Ta3V3SiGe2 (P-62m, no. 189) | DFT (LDA) (remark: doubtful: it includes the strain energy of another functional's geometry) | energy of mixing from TaVGe and TaVSi in the P-62m structure -12.41 meV/atom